VMo3Rh6 in P21/m / r²SCAN / V local moment 0.89 μ_B
ScTi$_2$Fe$_3$ in P4/mmm, No. 123 / r²SCAN / Sc local moment -0.48 μ_B / Ti local moment -0.96 μ_B
CsGdW2O8 in P-3m1 / r²SCAN / Gd local moment 6.86 μ_B
Ra$_2$MgReO$_6$ in Fm$\bar{3}$m, No. 225 / r²SCAN / Re local moment 0.48 μ_B
K$_2$CaNpF$_8$ in I$\bar{4}$m2, No. 119 / r²SCAN+U / Np local moment 2.65 μ_B
Na$_2$SrNpCl$_8$ in P2/m, No. 10 / r²SCAN+rVV10 / Np local moment 2.86 μ_B
Ba$_6$PdCu in P$\bar{3}$1c, No. 163 / r²SCAN / Cu local moment -0.04 μ_B
Ti$_3$NiZn$_2$ in P4/mmm, No. 123 / r²SCAN / Ni local moment 0.58 μ_B
Ta$_4$Mn$_3$Co in Pmmm, No. 47 / r²SCAN / Co local moment 1.62 μ_B
Co5Pt6Cu in Cmmm / r²SCAN / Cu local moment 0.07 μ_B
Na2PuO2Cl4 in C2/m / r²SCAN / Pu local moment 1.61 μ_B / O local moment -0.10 μ_B
CeIrH$_6$ in R$\bar{3}$m, No. 166 / r²SCAN / Ce local moment 0.97 μ_B
SrCuHg$_2$F$_8$ in P$\bar{1}$, No. 2 / r²SCAN / Cu local moment 0.75 μ_B
SrRhBi$_2$ in P4/nmm, No. 129 / r²SCAN+rVV10 / Rh local moment 0.35 μ_B
SrMg3Pd in Pm-3m / r²SCAN / Sr local moment 0.10 μ_B / Pd local moment 0.09 μ_B
CrMn$_2$Rh in P4/mmm, No. 123 / r²SCAN / Cr local moment -2.91 μ_B / Mn local moment 3.73 μ_B / Rh local moment 0.65 μ_B
PuRh$_3$C in Pm$\bar{3}$m, No. 221 / r²SCAN / Pu local moment 4.68 μ_B / Rh local moment -0.05 μ_B / C local moment 0.05 μ_B
SrCrNiAs$_2$ in I$\bar{4}$m2, No. 119 / r²SCAN / Cr local moment 2.69 μ_B / Ni local moment -0.65 μ_B / As local moment -0.15 μ_B
Co2Pd in I4/mmm / r²SCAN / Co local moment 2.06 μ_B / Pd local moment 0.32 μ_B
CsMo(AsO$_4$)$_2$ in P$\bar{1}$, No. 2 / r²SCAN+U / Mo local moment 0.55 μ_B
TiNb3Te6 in P6322 / r²SCAN+rVV10 / Ti local moment 0.96 μ_B
ZrMnPt2 in I-4m2 / r²SCAN / Zr local moment -0.18 μ_B / Mn local moment 3.90 μ_B
K$_6$VBr$_8$ in Fm$\bar{3}$m, No. 225 / r²SCAN+U+rVV10 / V local moment 2.64 μ_B
PbPaBr6 in R-3 / r²SCAN+rVV10 / Pa local moment 0.97 μ_B
CuRhTeO6 in C2/c / r²SCAN+U / Cu local moment 0.74 μ_B / Rh local moment 0.46 μ_B
tetragonal Rh$_2$MnSb / r²SCAN / Rh local moment 0.25 μ_B / Mn local moment 3.97 μ_B
MnNi6Zn in P4/mmm / r²SCAN / Mn local moment 3.48 μ_B / Zn local moment -0.04 μ_B
NiMn$_2$O$_6$ in P$\bar{3}$1m, No. 162 / r²SCAN+U+rVV10 / Ni local moment 0.20 μ_B / Mn local moment 2.66 μ_B / O local moment -0.05 μ_B
NiRh$_4$ZnAl$_2$ in P4/mmm, No. 123 / r²SCAN / Ni local moment 1.18 μ_B / Rh local moment 0.32 μ_B
V$_6$Mn$_5$Ni in Immm, No. 71 / r²SCAN / Ni local moment 0.34 μ_B
Ba$_2$ScIrO$_6$ in Fm$\bar{3}$m, No. 225 / r²SCAN / Ir local moment 0.82 μ_B / O local moment 0.13 μ_B
Mn$_6$TiO$_{12}$ in P$\bar{1}$, No. 2 / r²SCAN+U / Ti local moment 0.07 μ_B